DFT results

| compound | symmetry | case | theory | remark | result |
|---|---|---|---|---|---|
| monoclinic HfO2 | P21/c | Se on O's site, on the O site with 3 Hf neighbours at a mean 2.08 Å, net spin 0 μB at charge 0 and 1 μB at charge -1 | HISS | the host also self-traps holes; such values missed their lab check | emission bandwidth at 0 K for hole capture by a center of charge -1 0.52 eV |
| Si | - | H_i-Ag_Si pair, spin magnetic moments of 1 and 0 μB in charge states -1 and -2, respectively | DD-r2SCAN | this level is far from its measurements; such values missed their lab check | emission bandwidth at 0 K for hole capture by a center of charge -2 0.11 eV |
| beta-Si3N4 | P63/m | vacancy of N next to a vacancy of Si, on the N site with 3 Si neighbours at a mean 1.73 Å, net spin 1 μB at charge -2 and 0 μB at charge -3 | r²SCAN | one charge is never the lowest (negative U); such values missed their lab check | 0 K emission peak width (FWHM) for capture of a CBM electron by the -2 charge state 0.56 eV; emission bandwidth at 0 K for hole capture by a center of charge -3 0.45 eV |
| GaN | - | point defect Ti_Ga, spin magnetic moments of 0 and 1 μB in charge states +1 and 0, respectively | HSE06 | such values missed their lab check | emission bandwidth at 0 K for hole capture by a center of charge 0 0.51 eV |
| 4H-SiC | - | V_C-V_C pair, C(k) and C(k) sites, total magnetization 1 μ_B (q = -1) and 0 μ_B (q = -2) | DD-r2SCAN | such values missed their lab check | emission bandwidth at 0 K for hole capture by a center of charge -2 0.35 eV |
| alpha-quartz SiO2 | P3_221, no. 154 | point defect Au_i, spin magnetic moments of 1 and 0 μB in charge states +2 and +1, respectively | HISS | such values missed their lab check | 0 K emission peak width (FWHM) for capture of a CBM electron by the +2 charge state 0.61 eV |